First-principles data

Calculations on tetragonal Ba2CaGa3Sn4 in No. 115 with r2SCAN yield a lightness (L*) of 80, a CIE 1976 a* coordinate of 1, a yellowness (b*) of 2 and a C* (CIELAB color) of 2.
With r2SCAN, we obtain for SrYCuSe2S in Cmcm a G of 32.6 GPa, a Young's modulus of elasticity of 82.3 GPa, a Poisson's coefficient ν of 0.26, a calculated density of 5.11 g/cm3, a B of 57.4 GPa and an A^U of 0.61.